Simulation summary

According to DD-PBE0 on HSE06 geometries, Al on Ga's site next to B on Ga's site in wurtzite GaN (P63mc) (charge +1, spin 1/2, about Cs symmetry, nucleus: Ga with 4 N at 1.93 to 2.05 Å, 5.21 Å from the atom with the most spin) (remark: the isotropic part lacks core polarization) has an isotropic ⁶⁹Ga hyperfine coupling a of -7.96 MHz and an axial ⁶⁹Ga hyperfine coupling b (A∥ = a + 2b) of 1.31 MHz.